{"formula": "monoclinic Gd2GeO5", "sg": "P21/c", "xc": "DFT-HSE06", "theoretical band gap [eV]": 5.63}
{"formula": "monoclinic intermetallic Sc5Ga3", "sg": "C2/m", "case": "(0 0 1) facet", "xc": "DFT-r2SCAN", "work function [eV]": 3.16}
{"formula": "zinc orthosilicate-II", "case": "(1 1 0) facet", "xc": "DFT-r2SCAN", "ionization potential [eV]": 7.92}
{"formula": "monoclinic AlTa2O6 (aluminum tantalum oxide)", "sg": "P21/c", "xc": "HSE06, on the structure from r2SCANh, of the electrons alone, at long wavelengths", "refractive index in HSE06": 2.233, "birefringence in HSE06": 0.305}
{"formula": "orthorhombic CsYHgSe3 (cesium yttrium mercury selenide)", "sg": "Cmcm", "xc": "HSEsol", "remark": "without LO-TO splitting", "top optical phonon [cm⁻¹]": 211}
{"formula": "trigonal ZrTeSe", "sg": "P3m1", "xc": "HSE06+D3", "density [g/cm³]": 6.36, "energy above competing phases [meV/atom]": 6}
{"formula": "monoclinic Ag5SbS4", "sg": "Cc", "case": "(1 0 0) facet", "xc": "DFT-r2SCAN", "surface energy [J/m²]": 0.28}
{"formula": "tetragonal Tl2MnSnTe4 (thallium manganese tin telluride)", "sg": "I-42m", "xc": "DFT-HSE06", "theoretical band gap [eV]": 1.08}